Calculated properties

| compound | symmetry | system | theory | remark | result |
|---|---|---|---|---|---|
| palladium nickel silicide Pd2NiSi4 | No. 12 | - | PBEsol | doubtful: it relaxed to a cell whose proportions differ from the given one's by over 8% | DOS within ~0.2 eV of EF 0.333 states/eV per atom; Hill shear modulus 44.47 GPa; Young's modulus (Voigt–Reuss–Hill average) 122.0 GPa; elastic tensor component C11 199.1 GPa; elastic tensor component C12 140.8 GPa; elastic tensor component C13 115.3 GPa |
| iron rhodium silicide Fe3RhSi4 | No. 146 | - | PBEsol | - | DOS within ~0.2 eV of EF 0.755 states/eV per atom; spin polarization near EF 21.15 %; Hill shear modulus 113.3 GPa; Young's modulus (Voigt–Reuss–Hill average) 291.1 GPa; elastic tensor component C11 373.5 GPa; elastic tensor component C12 143.1 GPa |
| Mn-Fe-Pt-Ni compound MnFePtNi5 | No. 38 | cell parameters taken from MnFeCoNi5 | HSE06 | - | DOS within ~0.2 eV of EF 0.151 states/eV per atom; spin polarization near EF 26.58 %; maximum site-projected spin moment 3.947 μ_B |
| La-Ir-Zn compound LaIrZn | No. 189 | - | HSE06 | - | DOS within ~0.2 eV of EF 0.370 states/eV per atom |